Calculated properties

compound & space group & theory & result \\
\hline
HfP$_{4}$Sc$_{2}$Ti & P2/m, monoclinic & r²SCAN & states at the Fermi level 0.47 per eV per atom \\
Ac$_{2}$CaHfO$_{6}$ & P2$_{1}$/c, monoclinic & r²SCAN & electrons per atom (filled shells, Ac 6d) 1.1; band centre from the valence band top (filled shells, Ac 6d) -1.93 eV; electrons per atom (filled shells, Ac 5f) 0.4; band centre from the valence band top (filled shells, Ac 5f) -1.38 eV; electrons per atom (filled shells, Hf 5d) 1.7; band centre from the valence band top (filled shells, Hf 5d) -2.39 eV \\
VRh8 & I4/mmm & r²SCAN & colour CIELAB (L*) 91; colour CIELAB (a*) 0.00; colour CIELAB (b*) 1; colour CIELAB (C*) 1 \\
YOsB4 & Pbam & r²SCAN & colour CIELAB (L*) 69; colour CIELAB (a*) 0.00; colour CIELAB (b*) -2; colour CIELAB (C*) 2 \\